## W(110)/monoclinic HfO$_{2}$(010)/W(110) with an excess of 5.6 O atoms nm⁻², W atom (bonded to 1 H at 1.87 Å and 10 W at 2.61 to 3.27 Å; bonded to the added H; in the electrode's outer plane) at H on O's site (1.8 Å into the monoclinic HfO2(010) from the electrode's outer plane) in a stack
r2SCAN ΔSCF results
remark: atoms' shifts narrowly missed their lab check; one small model of the interface; includes a wider rearrangement of the stack
core-level W 4f binding-energy shift (relative to the same atom without the defect): -0.48 eV

## 2H-tungsten(IV) selenide, niobium at the tungsten position next to a vacant selenium site, 2H polytype, at the measured lattice, charge -1, atom: W with 5 Se at 2.50 to 2.54 Å and 1 Nb at 3.11 Å, 2.5 Å from the defect
PBEsol ΔSCF on r2SCAN geometries results
remark: such values missed their lab check, which had only other elements
core-level W 4f binding-energy shift (relative to the perfect crystal): -0.50 eV

## monoclinic HfO2 [P21/c], interstitial W, charge 0, atom: W with 6 O at 2.07 to 2.26 Å and 4 Hf at 2.60 to 2.83 Å, part of the defect
HSE06 ΔSCF on r2SCAN geometries results
remark: such values missed their lab check, which had only other elements; the ground state's spin is unsure
core-level W 4f binding-energy shift (relative to W on Hf's site at charge +2): -6.95 eV

## 2H-tungsten(IV) sulfide, carbon at the sulfur position next to molybdenum at the tungsten position, 2H polytype, at the measured lattice, charge 0, atom: W with 1 C at 2.02 Å and 5 S at 2.41 to 2.43 Å, 2.0 Å from the defect
r2SCAN ΔSCF results
remark: such values missed their lab check, which had only other elements
core-level W 4f binding-energy shift (relative to the perfect crystal): -0.19 eV
initial-state part of the W 4f shift (relative to the perfect crystal): -0.21 eV
final-state (screening) part of the W 4f shift (relative to the perfect crystal): 0.02 eV